Computed values

AlCl3 in R-3, no. 148, at 1.5 GPa / rVV10 / theoretical bandgap energy 5.04 eV
Li2Ca2SbBi in P-6m2, no. 187 / r2SCAN / volume 25.5 A^3/atom
Hf4Al2CF in P-3m1, no. 164 / r2SCAN / electronic density of states near the Fermi level (within about 0.2 eV) 0.442 states/eV per atom
Rb2K3AgO2Te in Pmm2, no. 25, +3% biaxial strain in the (100) plane / r²SCAN+D4 / low-frequency dielectric constant 7.9
AgHg2GaS4 in I-42m, +1% biaxial strain in the (001) plane / r2SCAN / wavenumber of the lowest-lying optical phonon at the Brillouin zone centre (negative if imaginary) 25.19 cm-1
Ca3Li2Al in P4/mmm, no. 123 / optB88-vdW / electronic density of states near the Fermi level (within about 0.2 eV) 0.785 states/eV per atom
MgCd7O8 in P3m1 / HSE06 / theoretical direct gap Eg,dir 1.470 eV
CaNiSiGe2 in I4mm, no. 107, on the lattice of CaPtSiGe2 / PBEsol / phonon-limited in-plane resistivity ρab at 300 K 19.93 uOhm cm / phonon-limited electrical resistivity ρc at 300 K 29.06 uOhm cm / total EPC strength λ 0.481 / electronic mean free path at T = 300 K 7.016 nm
Cs2SrH4 in I4/mmm / PBEsol / formation energy from the elements -0.34 eV atom⁻¹
Cs2TeBr4I2 in I4/mmm, no. 139 / WC (remark: doubtful: it includes the strain energy of another functional's geometry) / formation energy from the elements -1.15 eV atom⁻¹
Rb3TlCl4 in I4/mmm, no. 139 / PBEsol / bulk modulus K 18 GPa
CsNa2As in R-3m / LDA / volume 30.5 A^3/atom